Simulation summary

In$_3$PAsSb(100) slab (Imm2, No. 44), 6.5 Å film by revPBE+D3(BJ) => valence band maximum below the vacuum level 4.49 eV
ordered Cd$_{0.5}$Zn$_{0.5}$Cl$_2$, sheet by HSE06@PBE => valence band maximum below the vacuum level 8.95 eV